Computed values

With HSE06 on r2SCAN geometries, we obtain for an O atom (bonded to 1 In and 2 Zn; 2.74 Å from the defect) at an O vacancy holding one H (charge +1; as H on metal; the missing O was bonded to 4 In; nearest metals In at 1.9 Å, In at 2.3 Å, In at 2.3 Å, In at 2.4 Å and In at 3.8 Å) in a-In–Ga–Zn–O with cation ratio In:Ga:Zn = 5:1:6 (remark: such values missed their lab check; a learned potential made the glass) a ¹⁷O quadrupole coupling C_Q (eQV_zz/h) of -5.71 MHz.

Calculations on the surface reaction CH3CH2C(O)CHCHCHCH* + O* ⟶ CH3CHC(O)CHCHCHCH* + OH* on the Ir(111) slab with optB88-vdW//rev-vdW-DF2 (remark: the same calculation in rev-vdW-DF2 missed its lab check; the barrier may be too low, as DFT didn't follow the whole path) yield an activation energy E_a (reference: reactants adsorbed separately) of 0.89 eV.

Calculations on a Zn atom (neighbours O at 1.90, 1.91 and 1.92 Å; nearest metal Zn at 2.92 Å) in non-crystalline In-Zn oxide of metal composition In:Zn = 1:2 (undefected host, quenched structure no. 2) with r²SCAN (remark: not checked against measurements; a learned potential made the glass) yield an initial-state chemical shift of the Zn 1s binding energy from its mean in the defect-free film of 0.76 eV.

With transition-state theory on ωB97M-V//r2SCAN+rVV10, we obtain for the reaction [C4H9N]H* + HfCp(NMe2)3 → [C4H9N]Hf(C5H5)(NMe2)2* + HNMe2 (HfCp(NMe2)3 = (cyclopentadienyl)tris(dimethylamido)hafnium) at a full inhibitor layer of butylamine (bound by BuNH2 + OH* → C4H10N* + H2O; 4.2 per nm²) on amorphous HfO2 with 6.7 OH per nm² (1.19 nm² cell, gas at 10 Pa) (remark: not checked against measurements; a higher saddle may lie on the way; one patch of a glass that a learned potential made; with estimated vibrations) an activation energy of the reaction from the adsorbed state, from the local Arrhenius slope at 250 °C of 2.85 eV, a log10 of the first-order rate constant for reaction of the adsorbed species, in s⁻¹, at 250 °C of -19.3, a log k_b (base 10, backward reaction, s⁻¹) at 250 °C of 6.1 and a log10 of the reaction probability per surface collision at 250 °C of -29.9.

With RPBE, we obtain for a single W adatom on the Pt(111) surface (remark: the same calculation in r2SCAN+rVV10 missed its lab check on metal adatoms) an E_ad, free-atom reference (negative for exothermic adsorption) of -5.894 eV.

With r²SCAN, we obtain for a +2 charged peroxide defect (self-trapped holes) in amorphous indium gallium zinc oxide (In:Ga:Zn = 2:1:1) (in the few-Å vicinity of a VBM O atom, initially threefold coordinated (Ga 1.88 Å, Zn 1.88 Å, Zn 1.91 Å), electron chemical potential at the CBM, w.r.t. the pristine film) (remark: a learned potential made the glass; not checked against measurements, and a related check on crystals missed; one site in one model; the holes would rather be in the valence band) a formation energy at charge +2 of 2.87 eV.

Calculations on a C atom (in C6H18N3Ti; bonded to 3 H and N; C-N 1.46 Å; one of 5 alike) of the adsorbed product of the step Ti(NMe2)4 → Ti(NMe2)3* + NMe2* on bare Mo(110) (coverage 0.89 per nm²) with r2SCAN on r2SCAN+rVV10 geometries (remark: the product may have lower forms) yield a net Bader charge of the carbon atom in the ground state of 0.29 e, a QTAIM charge of C in the presence of the core hole, including the hole's charge of -0.79 e, an adsorbate Bader electron gain in the core-hole state (overstates charge transfer) of 0.61 and a full span of initial-state C 1s XPS shifts within the set of like atoms (highest − lowest) of 0.35 eV.

Calculations on gaseous VO(OH)⁺ (doublet, cation of: hydroxooxovanadium) with ωB97X-D3(BJ) yield an E_ZPE of 0.447 eV.